Task: estimate the rev-vdW-DF2 result for the reaction NiCp2* → Ni(cyclo[CCHCHCHCH])(Cp)* + H* on Ni(111) (remark: this method puts whole depositions too far uphill).
Answer: reaction energy (each species adsorbed separately) -1.88 eV

Q: What does r2SCAN+rVV10//rev-vdW-DF2 give for COOH(ads) → CO2(ads) + H(ads) on NiAl(110) with mixed Al/Ni termination (remark: not checked against measurements)?
A: The reaction energy (each species adsorbed separately) is -0.47 eV.

Q: What does HSE06-D3(BJ)//r2SCAN+rVV10 give for the reaction BuSH → SBu* + H* (by S-H scission, opening one of the surface's Si-Ge bonds; BuSH = butanethiol) on H-terminated Si0.5Ge0.5(100)-(2×1) (one H per dimer atom) (1.22 nm² of surface per supercell) (remark: not checked against measurements; one random arrangement of the alloy)?
A: The reaction energy (from the separated reactants to the adsorbed products) is -0.80 eV.

Task: estimate the rev-vdW-DF2//r2SCAN+rVV10 result for the reaction O-H* + MoCl5 → O-MoCl4* + HCl at a full inhibitor layer of 1-octanethiol (bound by OctSH + OH* → C8H17S* + H2O; 4.5 per nm²), less one molecule per cell, on a-Al2O3 slab with 7.2 surface OH per nm² (1.11 nm² of surface per supercell) (remark: not checked against measurements; one patch of a glass that a learned potential made; the slab has a lower form).
Answer: reaction energy (from the separated reactants to the separated products) 1.18 eV

Q: What does r2SCAN+rVV10//rev-vdW-DF2 give for Cl atom transfer from adsorbed WOCl3 to the Si-terminated (112) surface of tetragonal WSi2, leaving WOCl2* (remark: this method puts whole depositions too far uphill; the surface itself rearranges)?
A: The reaction energy (each species adsorbed separately) is -1.02 eV.

Task: estimate the optB88-vdW//rev-vdW-DF2 result for cleavage of chlorine from surface-bound Al(CH3)3Cl, with Al(CH3)3 and Cl both staying adsorbed, on θ-CuAl2(001) terminated by aluminum (remark: this method puts whole depositions too far uphill).
Answer: reaction energy (each species adsorbed separately) -0.13 eV

Q: What does r2SCAN+rVV10//rev-vdW-DF2 give for the reaction Ti(NH2)Br* → TiBr* + NH2* on N/Ti-terminated TiN(100) (remark: this method puts whole depositions too far uphill)?
A: The reaction energy (each species adsorbed separately) is 1.84 eV.

Q: What does optB88-vdW//rev-vdW-DF2 give for Al(CH3)F2(ads) → Al(CH3)F(ads) + F(ads) on IrAl(110) with mixed Al/Ir termination (remark: this method puts whole depositions too far uphill)?
A: The reaction energy (each species adsorbed separately) is 0.70 eV.

Q: What does RPBE//rev-vdW-DF2 give for the Langmuir–Hinshelwood step cyclo[C(CHCH3)CHCH(O)CHCH](a) + O(a) → cyclo[C(CCH3)CHCH(O)CHCH](a) + OH(a) over Ru(10-11) (remark: not checked against measurements)?
A: The reaction energy (each species adsorbed separately) is 0.40 eV.

Q: What does r2SCAN+rVV10//rev-vdW-DF2 give for the reaction RuF5* → RuF4* + F* on Ru/Si-terminated CsCl-type RuSi(110) (remark: this method puts whole depositions too far uphill)?
A: The reaction energy (each species adsorbed separately) is -0.25 eV.

Task: estimate the rev-vdW-DF2 result for I atom transfer from adsorbed SiI4 to the Si-terminated (112) surface of tetragonal MoSi2, leaving SiI3* (remark: not checked against measurements; an adsorbate has partly split).
Answer: reaction energy (each species adsorbed separately) -0.43 eV

Q: What does rev-vdW-DF2 give for splitting of SiH(CH3)3* into co-products SiH(CH3)2* and CH3* on the (111) face of iridium (remark: not checked against measurements)?
A: The reaction energy (each species adsorbed separately) is -0.86 eV.

Task: estimate the r2SCAN on r2SCAN+rVV10 geometries result for the reaction Si-O + NH3 → Si-NH2 + H-O of one molecule with one Si-O bond in MgSiO3 glass (minimum from a search over such bonds) (remark: the same calculation in r2SCAN+rVV10 missed its lab check on reaction energies; a learned potential made the glass; the search is unsure in glasses with a metal; the attacked bond doesn't fully break).
Answer: reaction energy (from the free gas and the empty glass, negative if favourable) 0.12 eV

Q: What does r2SCAN+rVV10//rev-vdW-DF2 give for detachment of P(CH3)3 from the Cu adatom of Cu(P(CH3)3)* on Cu(111), with P(CH3)3 remaining on the surface (remark: this method puts whole depositions too far uphill)?
A: The reaction energy (each species adsorbed separately) is 0.14 eV.

Q: What does RPBE//rev-vdW-DF2 give for NH2* + O* -> NH* + OH* on Mo (321) (remark: not checked against measurements)?
A: The reaction energy (each species adsorbed separately) is 0.39 eV.

Q: What does RPBE//r2SCAN+rVV10 give for the etch step *OH + *OH → *O + H2O(g) (H2O forming from OH and a neighbouring OH; once the site has reacted with 2 HCl) on bare tetragonal SrTiO3(001), SrO-ended (1.21 nm² cell) (remark: not checked against measurements; the initial surface may have a lower form)?
A: The reaction energy (to the separated products) is 0.91 eV.

Q: What does RPBE//rev-vdW-DF2 give for the reaction Pt(CH3)(cod)* → Pt(CH3)* + cod* on Si-terminated PtSi(011) (axes b < a < c) (cod: 1,5-cyclooctadiene) (remark: this method puts whole depositions too far uphill)?
A: The reaction energy (each species adsorbed separately) is -1.05 eV.

Q: What does optB88-vdW//r2SCAN+rVV10 give for the reaction N-H* + SnCl4 → N-SnCl3* + HCl on amorphous Si2N2O with 1.7 NH2, 3.4 OH and 3.4 NH per nm² (1.18 nm² cell) (remark: not checked against measurements; its edge-sharing tetrahedra may be unusually reactive; one patch of a glass that a learned potential made; the slab has a lower form)?
A: The reaction energy (from the separated reactants to the separated products) is 0.04 eV.

Q: What does r2SCAN+rVV10//rev-vdW-DF2 give for the reaction cyclo[CH2CH2CHCHCH]* → CpH* + H* on Ni-terminated δ-Ni2Si(100) (axes b < a < c) (remark: not checked against measurements)?
A: The reaction energy (each species adsorbed separately) is -0.39 eV.

Task: estimate the RPBE//rev-vdW-DF2 result for the surface reaction AlH3_ads → AlH2_ads + H_ads on single-crystal W(110) (remark: this method puts whole depositions too far uphill).
Answer: reaction energy (each species adsorbed separately) -0.17 eV

Q: What does RPBE//rev-vdW-DF2 give for the reaction PO* → O* + P* on Si-terminated IrSi(011) (axes b < a < c) (remark: not checked against measurements)?
A: The reaction energy (each species adsorbed separately) is 1.22 eV.

Task: estimate the optB88-vdW//rev-vdW-DF2 result for scission of SiCl3* into SiCl2* and Cl* on Si-terminated MnP-type RhSi(011) (cell axes ordered b < a < c) (remark: not checked against measurements).
Answer: reaction energy (each species adsorbed separately) -0.64 eV

Q: What does rev-vdW-DF2 give for the reaction CoCp(CO)* → Co(CO)* + (Cp)* on Co(0001) (remark: this method puts whole depositions too far uphill)?
A: The reaction energy (each species adsorbed separately) is 0.38 eV.

Task: estimate the RPBE//r2SCAN+rVV10 result for the reaction MoO2Cl2 → MoO2Cl* + Cl* (dissociative adsorption) on adsorbate-free AlN(10-10) (slab model with a 0.93 nm² lateral cell) (remark: not checked against measurements).
Answer: reaction energy (from the separated reactants to the product) -3.16 eV